First-principles data

r2SCAN meta-GGA run on Ir3Ni (P4/mmm), (110) surface, 7.6 Å film finished: density of states within about 0.2 eV of the Fermi energy = 1.544 states/eV per atom
r2SCAN+D3(BJ) run on CdMg₂Se₄Zn (Cm), (010) slab, 10.4-Å-thick slab finished: IP = 6.25 eV
r2SCAN meta-GGA run on AlAs₈Ga₇ (P3m1), Se_As center (site 7 of 8), Se doping level: 12.5% finished: lattice parameter a = 4.044 Å, lattice parameter c = 26.22 Å, average of the 4 shortest interatomic distances from the doping site = 2.505 Å, atomic volume change ΔΩ/Ω0 = 1.960 %
r2SCAN+SOC run on In2PAs (Pca21), (100) surface, 7.3 Å film finished: computed electronic band gap = 1.56 eV
PET-MAD-S 1.6 (machine-learned potential) run on Ag₃NbPdPt (Pm) finished: θD^el = 235.5 K
HSE06 hybrid DFT run on Co₂GaIr (F4̄3m), (110) slab, 4.1-Å-thick slab finished: density of states within about 0.2 eV of the Fermi energy = 0.362 states/eV per atom, maximum atom-resolved spin moment = 2.414 μB
DD-RSH-CAM run on Mg2SiO4 (Cmc21), Zn substituting for Mg (4-fold site), 1 in 12 finished: computed largest eigenvalue gap in the neighborhood of the Fermi level = 8.566 eV, computed energy separation between the highest filled and lowest empty states = 8.566 eV [lab value: undoped Mg2SiO4 (forsterite, Pnma): band gap = 8.7 eV (300 K, normal-incidence specular reflectance)]
r2SCAN meta-GGA run on ZnGaAlS₄ (I4̄, tetragonal), B at the Zn position, 1/5 substitution finished: lattice parameter a = 5.195 Å, average of the 4 shortest interatomic distances from the doping site = 1.975 Å, atomic volume change ΔΩ/Ω0 = -2.932 %
WC run on MgP4 (P21/c) finished: E_form = -0.34 eV/atom
HSE06 hybrid DFT run on chalcopyrite CdGeP₂ (I4̄2d), Pb_Ge center, sublattice concentration 1/8 finished: computed largest eigenvalue gap in the neighborhood of the Fermi level = 1.430 eV, computed energy separation between the highest filled and lowest empty states = 1.430 eV [lab value: undoped CdGeP2 (chalcopyrite, I-42d): band gap = 1.8 eV (298 K)]
vdW-DF run on S₁₀Sn₂Ti₂Zr (P3m1), neutral Zr_Ti center (site 2 of 2), 45-atom simulation cell, with respect to the elemental phases (remark: doubtful: it includes the strain energy of another functional's geometry) finished: energy of formation = -0.76 eV
r2SCAN meta-GGA run on As₃In₈N₅ (P3m1), neutral v_N center (site 1 of 5), periodic cell with 48 atoms finished: average displacement of first-nearest-neighbor atoms away from the defect site = -0.104 Å, largest host-atom relaxation distance = 0.813 Å